DFT results

[PET-OMat-S (machine-learned potential)] Mn3Fe6Co2Ni4 in P-1: formation enthalpy = 0.03 eV/atom
[PBEsol] MgCdS₂ in No. 26: formation enthalpy = -1.04 eV/atom
[LDA] Sc₂Rh₄Zn₂B in No. 139: formation enthalpy = -0.73 eV/atom
[optPBE-vdW] CoGa₂ in No. 70 (remark: doubtful: it includes the strain energy of another functional's geometry): formation enthalpy = -0.20 eV/atom
[PBEsol] Rb4CuAu3O8 in Cm (remark: doubtful: it relaxed to a cell whose proportions differ from the given one's by over 8%): formation enthalpy = -0.88 eV/atom
[AM05] Ti₃W₄ in No. 42 (remark: doubtful: it includes the strain energy of another functional's geometry): formation enthalpy = 0.00 eV/atom
[MACE-MPA-0 (machine-learned potential)] Be2SiGePSbAs2 in P1: formation enthalpy = -0.13 eV/atom
[MACE-MPA-0+D3(BJ) (machine-learned potential)] CdGa₄Sb₄S in No. 160: formation enthalpy = -0.21 eV/atom
[HSE06] Ti₄VIr₃ in No. 139 (remark: doubtful: it includes the strain energy of another functional's geometry): formation enthalpy = -0.93 eV/atom
[SOGGA] Pt₂NiAgAl₆ in No. 156 (remark: doubtful: it includes the strain energy of another functional's geometry): formation enthalpy = -0.62 eV/atom
[rVV10] ScBiTe₃ in No. 160, two-dimensional (2D) nanosheet, 1 layer thick: formation enthalpy = -0.59 eV/atom
[HSE06] Sc₄GaN₅ in No. 71 (remark: doubtful: it includes the strain energy of another functional's geometry): formation enthalpy = -1.69 eV/atom
[PBEsol] PtNi₂Ge₄ in No. 166: formation enthalpy = -0.34 eV/atom
[HSE06] GeSiC in No. 8 (remark: doubtful: it includes the strain energy of another functional's geometry): formation enthalpy = 0.40 eV/atom
[PBEsol] VSn₂ in No. 140: formation enthalpy = -0.11 eV/atom
[r2SCAN+SOC] B1 InAs (remark: doubtful: it includes the strain energy of another functional's geometry): formation enthalpy = -0.16 eV/atom [expt.: InAs (F-43m): formation enthalpy = -58.6 kJ/mol, or -0.304 eV/atom (298 K)]